Simulation summary

r²SCAN run on tetragonal Pt4LaB4 (P42/n) finished: magnetic moment per atom = 0.00 μB per atom
PBE run on cubic Lu4ON3 (Pm-3m) finished: magnetic moment per atom = 0.00 μB per atom
r²SCAN run on AcMg2Pd2 (P-3m1) finished: magnetic moment per atom = 0.00 μB per atom
PBE run on orthorhombic LuGe (Cmcm) finished: magnetic moment per atom = 0.00 μB per atom
optB86b-vdW run on CuPt-ordered Ga2AsP (R3m) finished: magnetic moment per atom = 0.00 μB per atom
r²SCAN run on rhombohedral BiAc2Te (R-3m) finished: magnetic moment per atom = 0.00 μB per atom
r²SCAN run on CaHgO2 (R-3m) finished: magnetic moment per atom = 0.00 μB per atom
r²SCAN run on tetragonal Ir2ThB2C (I4/mmm) finished: magnetic moment per atom = 0.00 μB per atom
PBE run on orthorhombic InLa6N3 (Amm2) finished: magnetic moment per atom = 0.00 μB per atom
r²SCAN run on monoclinic ThP2 (P21/m) finished: magnetic moment per atom = 0.00 μB per atom
r²SCAN run on BaLa3Ga5Al (Amm2) finished: magnetic moment per atom = 0.00 μB per atom
r2SCAN+rVV10 run on tetragonal PbLi2F6 (P42/mnm) finished: magnetic moment per atom = 0.00 μB per atom